| Formula | Space group | System | Method | Result |
|---|---|---|---|---|
| L12 YPd3 | - | (111) facet | DFT-PBEsol | specific surface energy 1.60 J m-2 |
| HfFeGe | P-62m | - | DFT-r2SCAN | heat of formation -0.54 eV/atom |
| Na3AlTe3 | P2_1/c | - | r2SCAN+rVV10 | bulk elastic modulus 19 GPa |
| Cu4Te3Se | Pmn21 | neutral Cu vacancy | DFT-r2SCAN | ΔM_tot per vacancy 0.00 μB |
| ZrTa3C4 | Cmmm | (201) facet | DFT-r2SCAN | specific surface energy 1.73 J m-2 |
| Rb16PbHg7F32 | P4/mmm | - | r2SCAN0 | heat of formation -2.46 eV/atom |
| LiPd6Pt | Fm-3m | - | DFT-r2SCAN | heat of formation -0.20 eV/atom |
| Pd5Si2 | C2/c | (11-2) facet | DFT-r2SCAN | vacuum work function 4.97 eV |